Calculations on V9Cu [No. 65] with PET-OMat-S (machine-learned potential) yield a lowest optical-branch frequency at the BZ center (negative for an imaginary mode) of 35.58 cm⁻¹.

With MN15-L, we obtain for MgSnBi2 [No. 123] (remark: doubtful) a near-Fermi-level density of states (DOS, window half-width ≈ 0.2 eV) of 0.519 states/eV per atom and an average Fermi velocity of 7.593 10⁵ m/s.

With vdW-DF2, we obtain for HfSeHBr [No. 160] a formation energy of -1.15 eV atom⁻¹.

Calculations on MnRhAgSn [F-43m] with MACE-MPA-0 (machine-learned potential) yield a formation energy of -0.11 eV atom⁻¹.

Calculations on Ca6Al2O [No. 225] (in the Ca6In2O lattice) with SevenNet-l3i5 (machine-learned potential) yield a v_L (polycrystal) of 4.638 km s⁻¹, a transverse acoustic velocity v_T in polycrystalline form of 2.615 km s⁻¹ and a Debye temperature Θ_D from the average sound velocity of 287.2 K.

Calculations on Pd7Pb [No. 225] with GGA-PBEsol yield a volume of 15.5 Å³/atom.

Calculations on InNiF6 [No. 148] (spins antiparallel between neighbouring (0001) planes) with HSE06 hybrid DFT yield a maximum site-projected spin moment of 0.877 μB.

Calculations on BaAgLiSe2 [No. 67] with r2SCAN+D3(BJ) (remark: doubtful) yield a CBM effective mass of 0.23 m₀.

With HSE06 hybrid DFT, we obtain for BaSrZrTaO6 [P4/nmm] (+1.5% shear strain between [001] and [110]) a near-Fermi-level density of states (DOS, window half-width ≈ 0.4 eV) of 0.173 states/eV per atom, a strain-induced change in total energy of 0.718 meV/atom and a shear stress of 1.079 GPa.

With HSE06 hybrid DFT, we obtain for Al4CO4 [Cmc21] (+2.25% shear strain between [010] and [100]) a theoretical bandgap energy of 5.19 eV.

In the lab, BaMoO4 (scheelite, I41/a) shows an optical gap of 4.3 eV (powder, solid-state synthesis at 900 C, crystallite size 154 nm, UV-Vis absorption). With DD-PBE0, we obtain for BaMoO4 [No. 141] a theoretical minimum direct energy gap of 6.973 eV.

Calculations on HfNbTaTiC4 [No. 2] (ε_biax = -2.4% in the (100) plane, all other strains zero) with PET-MAD-S 1.6 (machine-learned potential) yield a strain-induced change in total energy of 25.17 meV/atom and a mean in-plane stress (negative in compression) of -16.00 GPa.

Calculations on TiNi6Pb [No. 123] with GGA-PBEsol yield a near-Fermi-level density of states (DOS, window half-width ≈ 0.2 eV) of 0.431 states/eV per atom, a Voigt–Reuss–Hill shear modulus of 85.20 GPa, a Young's modulus (Voigt–Reuss–Hill average) of 222.2 GPa, an elastic constant C11 of 276.6 GPa, an elastic constant C12 of 148.6 GPa and an elastic constant C13 of 146.8 GPa.

Calculations on NiSn4 [No. 152] (in the IrSn4 lattice) with HSE06 hybrid DFT yield a theoretical bandgap energy of 0.00 eV.

Calculations on BaAu5Zn [I-4m2] with MACE-MPA-0 (machine-learned potential) yield a volume of 21.1 Å³/atom.

With DFT-LDA, we obtain for SnS2 [No. 187] a median optical transition energy E_med of 4.949 eV.

With r2SCAN meta-GGA, we obtain for Ir7Ga [No. 225] a Voigt–Reuss–Hill shear modulus of 193.0 GPa, a Young's modulus (Voigt–Reuss–Hill average) of 487.5 GPa, an elastic constant C11 of 539.1 GPa, an elastic constant C12 of 245.1 GPa, an elastic constant C44 of 231.5 GPa and a Hill-averaged Poisson ratio of 0.263.

With DFT-LDA, we obtain for Fe3PtSi4 [R3] (remark: doubtful: it includes the strain energy of another functional's geometry) a formation energy of -0.63 eV atom⁻¹.

With AM05, we obtain for HfCo4Ge3 [No. 139] a net spin moment of 0.21 Bohr magnetons per atom.

Calculations on Hf2Zr2Se7Te [No. 6] (uniaxial [100] strain of +0.75%) with HSE06+D3 yield a theoretical bandgap energy of 0.44 eV.

With HSE06 hybrid DFT, we obtain for Sr2MgAsPO8 [R3m] a theoretical bandgap energy of 5.55 eV.

With r2SCAN meta-GGA, we obtain for ordered Sn0.5Ge1.5Pb3 [No. 119] (biaxially strained by -1.5% in the (001) plane) a cell length a of 4.527 angstrom, a c lattice constant of 33.95 angstrom, a ρ of 7.540 g/cc, an average nearest-neighbor distance of 2.793 angstrom, a min. Sn–1NN distance of 2.890 angstrom and a longest Sn bond length in the first coordination shell of 2.890 angstrom.

Calculations on LiScPb2O6 [P-31m] with GGA-PBEsol yield a CBM effective mass of 0.31 m₀.

Calculations on ordered Cd0.5Mg0.5Se [No. 36] with PET-OMat-S (machine-learned potential) yield a formation energy of -0.85 eV atom⁻¹.